Computed values

Formula; System; Method; Remark; Result
gas-phase reaction GaH2(NHtBu) → GaH2(NH2) + Me2C=CH2; -; r2SCAN-D4//PBE0-D3(BJ); not checked against measurements; ΔH_rxn at 298 K 61.4 kJ mol⁻¹
RuOF4 + SiH4 → RuO(SiH3)F3 + HF (silylation, gas phase); -; PBE0-D3(BJ)//ωB97X-D3(BJ); "not checked against measurements; a species has a lower, rearranged form"; ΔrH(298 K) -107.4 kJ mol⁻¹
ligand redistribution MoO2Cl2(g) + Zn(C2H5)2(g) → MoO2(C2H5)Cl(g) + Zn(C2H5)Cl(g); -; ωB97M-V//ωB97X-D3(BJ); not checked against measurements; "ΔrH(298 K) -57.4 kJ mol⁻¹; ΔG_rxn (100 °C, 1 bar) -59.6 kJ mol⁻¹; ΔG_rxn (200 °C, 1 bar) -60.2 kJ mol⁻¹; ΔG_rxn (300 °C, 1 bar) -60.9 kJ mol⁻¹; ΔG_rxn (400 °C, 1 bar) -61.5 kJ mol⁻¹"
ligand redistribution IrCl3(g) + AlH3(g) → IrHCl2(g) + AlH2Cl(g); -; r2SCAN-D4//ωB97X-D3(BJ); "not checked against measurements; strong spin-orbit coupling is left out"; ΔrH(298 K) -183.0 kJ mol⁻¹
gas-phase reaction Ru(cymene)(tmm) → Ru(cymene) + tmm; cymene: p-cymene, tmm: trimethylenemethane; optB88-vdW//PBE0-D3(BJ); "not checked against measurements; a species has a lower, rearranged form"; ΔrH(298 K) 508.6 kJ mol⁻¹
the gas-phase reaction AlH2(hfac) → AlH(hfac) + H; hfac: hexafluoroacetylacetonate; r2SCAN+rVV10//PBE0-D3(BJ); not checked against measurements; ΔrH(298 K) 259.9 kJ mol⁻¹
gas-phase reaction Hf(CH3)2Cp2 + B(OH)(OSiH3)2 → Hf(OB(OSiH3)2)(CH3)2Cp + CpH; "second reactant: a molecular model of boron's hydroxyl; surface modeled: silica"; PBE0-D3(BJ)//ωB97X-D3(BJ); not checked against measurements; ΔrH(298 K) 8.9 kJ mol⁻¹
gas-phase reaction TaCl4(OEt) → TaHCl4 + MeCHO; -; r2SCAN-D4//PBE0-D3(BJ); not checked against measurements; ΔH_rxn at 298 K 223.5 kJ mol⁻¹